{"formula": "bare Ir(111)", "case": "Nb atom (bonded to 5 Cl, and to 3 Ir of the surface) of intact adsorbed NbCl5, coverage 0.98 per nm²", "xc": "r2SCAN ΔSCF on r2SCAN+rVV10 geometries", "remark": "its lab check passed, but had no case like this; its calibration, in a metal, may not carry over; less sure for a transition metal in a compound", "EB(Nb 3d5/2) (EF = 0, calibrated to one experimental line) [eV]": 204.83}